DFT results

| compound | space group | functional | result |
|---|---|---|---|
| HfZr2N4 | R-3m | r2SCAN | electronic dielectric constant 9.33 |
| LaAgTa2O7 | I-4m2 | r2SCAN | electronic dielectric constant 4.35; minimum optical phonon frequency at q = 0 44 cm^-1; wavenumber of the highest vibrational mode at the Brillouin zone center with TO–LO splitting 906 cm^-1; mean infrared-active phonon frequency 97 cm^-1 |
| MgCd(SeCN)4 | P-1 | r2SCAN | electronic dielectric constant 3.62; minimum optical phonon frequency at q = 0 37 cm^-1; wavenumber of the highest vibrational mode at the Brillouin zone center with TO–LO splitting 2199 cm^-1 |
| NaAuTe | Pnma | r2SCAN | electronic dielectric constant 6.42; minimum optical phonon frequency at q = 0 17 cm^-1; wavenumber of the highest vibrational mode at the Brillouin zone center with TO–LO splitting 202 cm^-1 |
| SrPbI4 | P2/c | r2SCAN | electronic dielectric constant 4.75 |
| NaZr2N3 | Immm | r2SCAN | electronic dielectric constant 8.79; minimum optical phonon frequency at q = 0 137 cm^-1; wavenumber of the highest vibrational mode at the Brillouin zone center with TO–LO splitting 651 cm^-1; mean infrared-active phonon frequency 155 cm^-1 |
| Sc8O11 | P-1 | r2SCAN | electronic dielectric constant 5.88; lowest optical phonon frequency 158 cm^-1; wavenumber of the highest vibrational mode at the Brillouin zone center with TO–LO splitting 692 cm^-1; largest principal component of the Born dynamical charge on scandium 5.25 e; largest principal refractive index 2.57 |
| Ca2WO5 | P21/c | r2SCAN | electronic dielectric constant 4.15; minimum optical phonon frequency at q = 0 65 cm^-1; wavenumber of the highest vibrational mode at the Brillouin zone center with TO–LO splitting 875 cm^-1; mean infrared-active phonon frequency 156 cm^-1 |
| AgBiO2 | P21/m | r2SCAN | electronic dielectric constant 5.72; minimum optical phonon frequency at q = 0 56 cm^-1; wavenumber of the highest vibrational mode at the Brillouin zone center with TO–LO splitting 627 cm^-1; mean infrared-active phonon frequency 94 cm^-1 |
| cubic NaTaO3 | Pm-3m | r2SCAN | electronic dielectric constant 4.64 |
| HgICl | Pmc21 | r2SCAN | electronic dielectric constant 4.68 |
| K2Th2P3F | R-3m | r2SCAN | electronic dielectric constant 7.56; minimum optical phonon frequency at q = 0 52 cm^-1; wavenumber of the highest vibrational mode at the Brillouin zone center with TO–LO splitting 310 cm^-1; lowest IR-active phonon frequency 101 cm^-1; zero-frequency birefringence 1.71 |